Simulation summary

At the HSE06 on r2SCAN+rVV10 geometries level, HfS₂ (P-3m1) with 5.56% of the S sites occupied by Br (1.7×10²¹ cm⁻³) (layered bulk, neutral dopants in a periodic supercell, undoped r2SCAN+rVV10 lattice parameters, without SOC) (remark: this method missed its lab check) shows a Drude effective mass in the c direction of the dopant-free host with the same number of electrons in rigid bands of 8.72 m_0 and an optical effective mass perpendicular to the c axis (undoped host, rigid bands, same electron concentration) of 0.466 m_0.

According to optB88-vdW//rev-vdW-DF2, the reaction NiCp(NO)* → Ni(Cp)* + NO* on Ni/Si-terminated NiSi(111) precovered with 7.8 Ni per nm² (1.16 nm² of surface per periodic cell) (remark: the same calculation in rev-vdW-DF2 missed its lab check on clean surfaces' barriers; it binds differently on the clean surface) has a transition-state destabilisation relative to the clean surface, both energies referenced to the gas (positive = less stable) of -0.22 eV.

At the LAK on r2SCAN geometries level, an O atom (bonded to 2 In and 2 Ga; 3.16 Å from the defect) at an O vacancy with one H 4.0 Å away (charge -1; as H on metal; the missing O was bonded to 2 In and 1 Ga; the metals nearest to the vacant site are Zn at 1.7 Å, In at 2.0 Å, In at 2.5 Å, Zn at 3.0 Å and Ga at 3.5 Å) in amorphous InGaZnO₄ cooled from the melt at 270 K/ps (remark: such values missed their lab check; a learned potential made the glass; it may ionize in a larger cell; metals trap two of the electrons, and in HSE06 such forms are almost never as stable as charge +1) shows a ¹⁷O quadrupole coupling C_Q (eQV_zz/h) of 3.08 MHz.

At the PBEsol on HSE06 geometries level, Au on Si's site next to interstitial Cr in diamond cubic Si in Fd-3m (charge -1, spin 2, about Cs symmetry, nucleus: Cr with 9 Si at 2.48 to 2.80 Å and 1 Au at 2.59 Å, part of the defect and with the most spin) (remark: not a gapped ground state in this method; sensitive to the k-mesh) shows a local spin population from Voronoi analysis of 2.670 electrons.